First-principles data

Calculations on F diffusing interstitially in hexagonal TaN in P-62m, no. 189 (on the way F takes a site of N and pushes that atom out, in the slowest direction, within the (001) plane) with r2SCAN+rVV10 + harmonic transition-state theory on rescaled r2SCAN geometries and vibrations (remark: not checked against measurements; a lower path may have been missed) yield a log₁₀ D (D in m²/s) at 100 °C of -68.2, a log₁₀ D (D in m²/s) at 400 °C of -40.6, a log₁₀ D (D in m²/s) at 800 °C of -27.8, an effective activation energy of diffusivity, −kB d(ln D)/d(1/T), at 400 °C of 4.59 eV and a common logarithm of the diffusion frequency factor D₀ in m²/s at 400 °C of -6.2. Calculations on cubic AuLi2Sb in F-43m, no. 216 (r2SCAN structure) with r2SCAN + Boltzmann transport with a constant relaxation time (remark: this method missed its lab check on Hall coefficients for a constant mean free path; the lattice has imaginary phonons at 295 K in one or more functionals) yield an ordinary Hall coefficient for ωcτ ≪ 1 at 295 K (RH < 0 for electrons) of -7.92 ×10⁻¹⁰ m³/C. Calculations on the reaction Ru(cyclo[C(CH2CH2)CHCHCHCH])(dmpd)* → Ru(dmpd)* + cyclo[C(CH2CH2)CHCHCHCH]* on Ru(10-11) (dmpd: 2,4-dimethylpentadienyl) with optB88-vdW//rev-vdW-DF2 (remark: this method puts whole depositions too far uphill) yield a reaction energy with each species adsorbed separately of -0.22 eV. With rev-vdW-DF2, we obtain for CH2CCCCH adsorbed on the Co/Si-terminated CoSi2(110) surface (remark: this method missed its lab check) a formation energy with CH4(g) and H2(g) as reference states of 6.29 eV. With RPBE, we obtain for Sb_5 cluster on the clean Ti-terminated TiN(111) surface (lowest form found, unreacted with the surface) (remark: the same calculation in r2SCAN+rVV10 missed its lab check; a larger cell may hold a lower, longer shape; the program warned about an electronic state; the slab's magnetism may be an artefact) an Eb/n relative to isolated adatoms (positive = attractive) of -0.07 eV and an energy cost of splitting off one atom as an isolated adatom of -0.46 eV. Calculations on an In atom (with a share of the trapped electrons; neighbours O at 2.19, 2.22, 2.26 and 2.26 Å; nearest metal Zn at 2.78 Å; 1.53 Å from the defect) at an O vacancy (charge 0; the missing O was bonded to 3 In and 2 Zn; nearest metals In at 1.5 Å, Zn at 2.2 Å, Zn at 2.3 Å, In at 2.6 Å and In at 2.6 Å) in amorphous In-Zn mixed oxide with a molar In-to-Zn ratio of 1:5 with HSE06 on r2SCAN geometries (remark: such values missed their lab check, which had only other elements; a learned potential made the glass; the sign means little, as η is near 1) yield a quadrupole coupling constant C_Q of ¹¹⁵In of -97 MHz and a η (EFG) of 0.84. With r2SCAN+rVV10, we obtain for one Al atom on free-standing single-layer h-BN with one missing B atom, under 2% biaxial tensile strain (remark: this method missed its lab check; the saddle is unconfirmed) an energy of the transition state for crossing the sheet, with the free atom as zero of -11.44 eV, a transition-state energy for passing through the sheet, relative to bulk Al of -7.71 eV and a transition-state energy for passing through the sheet, relative to an adatom on the pristine sheet of -11.11 eV. Calculations on an O atom (neighbours Ga at 1.93 Å (which has 4 O), In at 2.10 Å (5 O), Zn at 2.23 Å (4 O), In at 2.28 Å (5 O)) in low-density amorphous structure of InGaZnO4 at 5.24 grams per cubic centimetre (defect-free, quenched sample 4, 1 eV broadening, energy scale calibrated to ZnO's measured peak) with LAK with a full core hole on r2SCAN geometries (remark: such values missed their lab check; a learned potential made the glass) yield an O K-edge XANES onset energy at σ = 0.25 Mb of 531.75 eV, an O K-edge XAS centroid (528–548 eV) of 538.37 eV, an O K-edge XAS peak position (1st of 4 peaks) of 533.1 eV, a position of the 2nd of 4 oxygen K-edge absorption peaks of 537.5 eV, an E_peak (O K-edge absorption, peak 3 of 4) of 539.8 eV and a 4th peak energy in O K-XANES (of 4 peaks) of 543.0 eV.